{"formula": "AgAlCu2", "sg": "R3m, rhombohedral", "case": "under 3 GPa pressure", "xc": "DFT (r2SCAN)", "near-Fermi-level density of states (DOS, window half-width ≈ 0.2 eV) [states/eV per atom]": 0.257}
{"formula": "Cu3Ni3Sn2", "sg": "Pmm2, orthorhombic", "case": "shear strain of +3% between the [010] and [001] directions", "xc": "r2SCAN+rVV10", "near-Fermi-level density of states (DOS, window half-width ≈ 0.2 eV) [states/eV per atom]": 0.514}
{"formula": "C3Ge2Si4Ta", "sg": "P3m1, trigonal", "xc": "rVV10", "near-Fermi-level density of states (DOS, window half-width ≈ 0.2 eV) [states/eV per atom]": 0.296}
{"formula": "La2CrVO6", "sg": "R-3", "xc": "PBEsol+U", "remark": "not the ground state", "near-Fermi-level density of states (DOS, window half-width ≈ 0.2 eV) [states/eV per atom]": 0.472, "spin polarisation near the Fermi level [%]": 100, "largest atomic spin magnetic moment [μ_B]": 2.875}
{"formula": "osbornite (titanium nitride)", "case": "uniaxial strain ε = +1.5% along [001]", "xc": "DFT (PBE)", "near-Fermi-level density of states (DOS, window half-width ≈ 0.2 eV) [states/eV per atom]": 0.433, "average Fermi velocity [10⁵ m/s]": 6.896, "strain energy per atom [meV/atom]": 3.345, "σ (uniaxial, tension positive) [GPa]": 7.306}
{"formula": "Ti4Co5Pt", "sg": "P4/mmm", "case": "+1% biaxial strain in the (001) plane", "xc": "DFT (PBEsol)", "near-Fermi-level density of states (DOS, window half-width ≈ 0.2 eV) [states/eV per atom]": 0.974}
{"formula": "NbO3Sr", "sg": "Imma, orthorhombic", "case": "with the lattice vectors of SrZrO3", "xc": "r2SCAN+rVV10", "near-Fermi-level density of states (DOS, window half-width ≈ 0.2 eV) [states/eV per atom]": 0.280}
{"formula": "VHI", "sg": "P63/mmc", "case": "at 4 GPa", "xc": "DFT (PBEsol)", "near-Fermi-level density of states (DOS, window half-width ≈ 0.2 eV) [states/eV per atom]": 1.118, "spin polarisation near the Fermi level [%]": 100, "largest atomic spin magnetic moment [μ_B]": 2.707}